beta-Si3N4, Hg_Si defect, charge 0, spin 1, about Cs symmetry, nucleus: N with 2 Si at 1.65 to 1.67 Å and 1 Hg at 2.04 Å, 3.45 Å from the atom with the most spin, mean of 2 alike
functional: HSE
isotropic ¹⁴N hyperfine coupling a: 2.08 MHz
axial ¹⁴N hyperfine coupling b (A∥ = a + 2b): 2.20 MHz
quadrupole coupling eQVzz/h of ¹⁴N: -2.20 MHz
field-gradient asymmetry η: 0.72
net spin on the atom (in its Voronoi cell): 0.082 electrons
net s spin on the atom (in its PAW sphere): 0.003 electrons

clean m-ZrO2(-111), F atom (bonded to Cl) of intact adsorbed ClF3, coverage 0.75 per nm²
functional: HSE06 ΔSCF on r²SCAN+rVV10 geometries
remark: its lab check passed, but had no case like this; at best metastable, as a reacted form is lower; less sure, as electrons probably drifted into a level that the hole pulls down
core-level F 1s binding energy (from the vacuum level of the adsorbate-free surface, calibrated to one measured line): 689.23 eV